Calculated properties

SeOF2 (space group Pca21) / HSE06 / calculated least direct gap: 5.50 eV / calculated band gap with spin-orbit coupling: 5.48 eV
KAsF6 (space group R-3m) / r²SCAN / energy above hull: 0.0 meV/atom / cohesive energy: 3.77 eV/atom / density: 3.37 g/cm³
monoclinic LiMn5I12 (space group C2/m) / r2SCAN+U+rVV10 / formation energy: -0.84 eV per atom
Sc2Pd4Al3 (space group Cmce) / r²SCAN / field gradient Vzz (Sc): 1.57 ×10²¹ V/m² / field gradient's asymmetry (Sc): 0.60 / quadrupole coupling size (Sc): 8.33 MHz / highest NQR line (Sc): 1.72 MHz
Ca4Ga2Si5 (space group P2/m) / r²SCAN / states at the Fermi level per eV per atom of its element (Ca 3d): 0.22 / states at the Fermi level per eV per atom of its element (Ga 4s): 0.012 / states at the Fermi level per eV per atom of its element (Ga 4p): 0.19 / states at the Fermi level per eV per atom of its element (Si 3p): 0.23
tetragonal V3Mn2Ru (space group P4/mmm) / r²SCAN / unscreened plasma energy of free electrons: 4.10 eV / least unscreened plasma energy over polarisations: 3.66 eV / sunlight absorbed by an opaque piece: 42 % / daylight through a 10 nm film: 19 % / mean interband ε2 from 800 to 2500 nm: 42
ScTiRh4Al2 (space group P4/mmm) / r²SCAN / states at the Fermi level per eV per atom of its element (Sc 3d): 0.26 / states at the Fermi level per eV per atom of its element (Ti 3d): 0.73 / states at the Fermi level per eV per atom of its element (Rh 4d): 0.50 / states at the Fermi level per eV per atom of its element (Al 3p): 0.28
tetragonal Hf3CoRu2 (space group P4/mmm) / r²SCAN / magnetisation: 0.13 T / spin polarisation at Fermi level: 54 %